DFT results

Hf₂Nb₃ intermetallic (Fmmm, no. 69), (010)-oriented surface, 9.8 Å thick film; PBEsol; workfunction 3.86 eV
cobalt metal (Co) (Fm3̄m, no. 225), (001)-oriented surface, 19.4 Å thick film; PBE; workfunction 4.60 eV [experiment: Co (fcc, Fm-3m): work function 5 eV]
alpha-NiS (P63/mmc), (11-20) surface, 5.1 Å film; LDA; workfunction 5.20 eV
barium diazenide (BaN₂) (C2/c, no. 15), (010)-oriented surface, 4.4 Å thick film; r2SCAN; workfunction 1.53 eV
RuFe2Pd (P4/mmm), (110) surface, 6.3 Å film; PBEsol (remark: not the ground state); workfunction 4.89 eV
nickel disilicide (NiSi₂), slab model of the (111) surface, film thickness ~9 Å; r2SCAN; workfunction 4.57 eV
AgPb, (110) film, about 13 Å thick, with Hg for the outermost Ag; BLYP; workfunction 3.84 eV
MoRe (R-3m), (10-10) surface, 4.8 Å film; PBE; workfunction 4.43 eV
NaTl-type LiZn (111), 10.5 Å thick film; LDA; workfunction 4.27 eV
ordered W₀.₅Mo₀.₅ (010) (Cmmm, no. 65), 8.9 Å thick film; PBEsol; workfunction 4.84 eV
MnVBi₂ intermetallic (P3̄m1, no. 164), (112̄0)-oriented surface, 6.3 Å thick film; PBE; workfunction 4.24 eV
CoNiGeSi (P21/m), (001) surface, 11.7 Å film; PBEsol; workfunction 4.49 eV